Calculated properties

Crystal; Symmetry; Method; Result
NiFeSi2O6; C2/c; r²SCAN+U; "electron effective mass mn* (density of states) 8.8 m0; Nc at 300 K 6.5e+20 per cm³; separation between the lowest conduction band and the next one of the same spin 0.00 eV; hole DOS effective mass 20 m0; effective density of states at the valence band edge at 300 K 2.2e+21 per cm³; VB1–VB2 splitting in the spin channel of the VBM 0.00 eV"
K4AuBr2Cl; P2/m; r²SCAN+rVV10; "electron effective mass mn* (density of states) 1.0 m0; Nc at 300 K 2.6e+19 per cm³; CB1–CB2 separation 1.03 eV; effective mass of a hole (m*h) 2.5 m0; hole DOS effective mass 4.4 m0; effective density of states at the valence band edge at 300 K 2.4e+20 per cm³"
C5H6AgClN4O6; #2; r²SCAN+rVV10; "electron effective mass mn* (density of states) 11 m0; Nc at 300 K 9.6e+20 per cm³; CB1–CB2 separation 0.21 eV; effective mass of a hole (m*h) 23 m0; hole DOS effective mass 13 m0; effective density of states at the valence band edge at 300 K 1.2e+21 per cm³"
Li2CaMnI6; #146; r²SCAN+U+rVV10; "electron effective mass mn* (density of states) 6.4 m0; Nc at 300 K 4e+20 per cm³; separation between the lowest conduction band and the next one of the same spin 0.03 eV; effective mass of a hole (m*h) 3.5 m0; hole DOS effective mass 8.4 m0; effective density of states at the valence band edge at 300 K 6.1e+20 per cm³"